## Ba2ScInSe5 [Cmc21]
r²SCAN+rVV10 results
mean atomic volume: 29 Å3/atom

## Sr2PuNbO6 [C2/m]
r²SCAN results
hole effective density of states (Nv) at 300 K: 4.7e+20 cm⁻³
ΔE to next VB (same spin): 0.04 eV

## Rb₂VOF₅ [I4mm]
r²SCAN results
rubidium electric field gradient (V_zz): -1.83 ×10²¹ V/m²
EFG asymmetry parameter η at the Rb site: 0.12
Rb quadrupolar coupling constant C_Q (absolute value): 5.91 MHz
highest zero-field quadrupole resonance frequency of the Rb nuclei: 2.96 MHz
vanadium electric field gradient (V_zz): -9.11 ×10²¹ V/m²
EFG asymmetry parameter η at the V site: 0.00

## La3PTe2 [C2/c]
HSE results
calculated energy band gap: 0.0 eV

## copper platinum fluoride CuPt₂F₁₂ [P1̄]
r²SCAN+U+rVV10 results
site-resolved magnetic moment (Cu): 0.85 μB
site-resolved magnetic moment (Pt): 0.34 μB

## dysprosium iron silicide DyFeSi [P4/nmm]
r²SCAN results
remark: metallic, and in good metals electrons carry most of the heat
bulk modulus divided by modulus of rigidity: 1.92
v_l: 4.61 km/s
v_t: 2.55 km/s
average acoustic velocity: 2.84 km/s
T_Debye: 323 K
minimal lattice thermal conductivity (k_min): 0.79 W/(m K)

## HfCuZn [Immm]
r²SCAN results
ε_2 at 3 eV excluding the intraband (Drude) term: 9.3
ε_2 at 5 eV excluding the intraband (Drude) term: 8.2

## CaMgAu2Sb2 [Pm]
r²SCAN results
Mg–Au nearest-neighbor distance: 2.72 Å
Au–Sb nearest-neighbor distance: 2.76 Å
Ca–Au nearest-neighbor distance: 2.90 Å

## C₂₂H₂₈I₂N₄Ni [P1̄]
r²SCAN+rVV10 results
2p orbital population per C atom (occupied states): 2.9
barycentre of the filled part of the C 2p band referenced to the valence band edge E_v: -5.70 eV
5p orbital population per I atom (occupied states): 5.4
barycentre of the filled part of the I 5p band referenced to the valence band edge E_v: -1.77 eV

## lanthanum cobalt aluminum germanide La₂Co₄AlGe₃ [P4̄m2]
r²SCAN results
lanthanum electric field gradient (V_zz): 4.45 ×10²¹ V/m²
EFG asymmetry parameter η at the La site: 0.52
La quadrupolar coupling constant C_Q (absolute value): 22.2 MHz
highest zero-field quadrupole resonance frequency of the La nuclei: 4.62 MHz
aluminum electric field gradient (V_zz): -2.11 ×10²¹ V/m²
EFG asymmetry parameter η at the Al site: 0.01

## scandium magnesium germanide ScMgGe [Pnma]
r²SCAN results
site-averaged Sc spin moment (incl. induced contributions): 0.43 μB

## Mg-Ru-Sn compound MgRu₄Sn₆ [I4̄2m]
r²SCAN results
reflectivity (450 nm): 47 %
reflectivity (550 nm): 41 %
reflectivity (633 nm): 40 %
reflectivity (650 nm): 41 %

## Sc3P2 [Pnma]
r²SCAN results
scandium 3d density of states at the Fermi energy per eV per scandium atom: 0.99
phosphorus 3p density of states at the Fermi energy per eV per phosphorus atom: 0.076

## yttrium manganese gallium carbide Y₂Mn₄Ga₃C₃ [C2]
r²SCAN results
formation energy: -0.4 eV per atom

## cesium silver tin chloride Cs₂AgSnCl₆ [I4/mmm]
r²SCAN+rVV10 results
cesium electric field gradient (V_zz): -0.03 ×10²¹ V/m²
silver electric field gradient (V_zz): -0.27 ×10²¹ V/m²
EFG asymmetry parameter η at the Ag site: 0.00
tin electric field gradient (V_zz): 0.09 ×10²¹ V/m²
EFG asymmetry parameter η at the Sn site: 0.00

## Pt-Ga-Sn compound Pt₁₂GaSn₃ [P4/mmm]
r²SCAN results
ratio of absorption cross-section to particle volume for a small sphere suspended in water at wavelengths of 400 to 700 nm: 9.5 μm²/μm³
ratio of absorption cross-section to particle volume for a small sphere suspended in water at wavelengths of 700 to 1350 nm: 2.0 μm²/μm³

## francium neptunium selenide FrNpSe₂ [P6₃/mmc]
HSE results
calculated direct gap E_g^dir: 1.68 eV

## calcium cobalt zirconium oxide Ca₂CoZrO₆ [P2₁/c]
r²SCAN+U results
bulk modulus divided by modulus of rigidity: 1.97
v_l: 7.94 km/s
v_t: 4.37 km/s
average acoustic velocity: 4.87 km/s
T_Debye: 644 K
minimal lattice thermal conductivity (k_min): 1.8 W/(m K)

## La-Rh-Pt compound La₈RhPt₂ [C2/m]
r²SCAN results
lanthanum 5d density of states at the Fermi energy per eV per lanthanum atom: 0.93
lanthanum 4f density of states at the Fermi energy per eV per lanthanum atom: 0.099
rhodium 4d density of states at the Fermi energy per eV per rhodium atom: 0.15
platinum 5d density of states at the Fermi energy per eV per platinum atom: 0.12

## Ca₂YSbO₆ [R3̄]
r²SCAN results
r2SCAN E_g w/o SOC: 4.79 eV

## francium rubidium scandium chloride Fr₂RbScCl₆ [Fm3̄m]
r²SCAN+SOC results
r2SCAN band gap with spin-orbit coupling: 4.58 eV

## Ti-Ta-Zn compound TiTaZn₄ [Pmmm]
r²SCAN results
Ta quadrupolar coupling constant C_Q (absolute value): 3785 MHz
highest zero-field quadrupole resonance frequency of the Ta nuclei: 811 MHz

## C₉H₁₄BrN [P2₁]
r²SCAN+rVV10 results
a-axis electron effective mass: 1.1 m₀
electron effective mass along the b axis: 2.0 m₀

## Cu₃OF₅ [P1̄]
r²SCAN results
mean atomic volume: 11 Å3/atom

## Mg3Pt12Al [P4/mmm]
r²SCAN results
reflectivity (450 nm): 66 %
reflectivity (550 nm): 67 %
reflectivity (633 nm): 60 %
reflectivity (650 nm): 59 %

## Ta-Be compound TaBe₃ [R3̄m]
r²SCAN results
worst-axis resistivity scaling figure of merit ρ_0 × λ: 22.1 ×10⁻¹⁶ Ω m²

## Ca₄AsS₂Cl [I4/mmm]
r²SCAN results
calculated energy band gap: 1.7 eV

## Ta2Co21B6 [Fm-3m]
r²SCAN results
Co–B nearest-neighbor distance: 2.06 Å
first-neighbor distance r(Co–Co): 2.32 Å
Ta–Co nearest-neighbor distance: 2.42 Å

## Sm2Zn17 [R-3m]
r²SCAN results
K_0: 94 GPa

## barium bismuth phosphide Ba₅Bi₂P [C2/c]
r²SCAN+rVV10 results
C44: 15.8 GPa
C55: 16.0 GPa
C66: 12.0 GPa
C15: 2.8 GPa
C25: -4.8 GPa
C35: 4.4 GPa

## tantalum palladium sulfide Ta₂PdS₆ [C2/m]
r²SCAN+rVV10 results
real part of the dielectric function at 633 nm: 12
imaginary permittivity ε″ at 633 nm: 5.1

## CaAl4S7 [Pmn21]
HSE results
calculated energy band gap: 4.5 eV